ScRe2 (space group P63/mmc) by DFT-r2SCAN -> D(E_F) 0.66 per eV per atom